Calculated properties

## monoclinic potassium lutetium tungstate, neutral vacant oxygen site (site 2 of 4), 24-atom supercell, elemental reference states
DFT-PBEsol results
energy of formation: 5.87 eV

## Ni6CoPt [P-6m2, #187]
EAM (force field) results
B_0: 188 GPa